Computed values

When H2 adsorbed on amorphous Al2O3 with 7.2 OH per nm², carrying the product of O-H* + Mo(NMe2)4 → O-Mo(NMe2)3* + HNMe2 (1.11 nm² cell, gas at 10 Pa) is calculated with transition-state theory on optB88-vdW//r2SCAN+rVV10 (remark: not checked against measurements; a structure isn't fully relaxed; its electronic state is in doubt; one patch of a glass that a learned potential made; the precursor's own reaction is doubtful; the slab has a lower form), the lg θeq for molecular adsorption at 250 °C, with no reactions considered is -9.6. When aniline adsorbed on α-cristobalite SiO2(101) surface with 4.9 Cl atoms per nm² (1.63 nm² supercell, gas pressure 10 Pa) is calculated with transition-state theory on HSE06-D3(BJ)//r2SCAN+rVV10 (remark: not checked against measurements), the lg θeq for molecular adsorption at 250 °C, with no reactions considered is -8.4.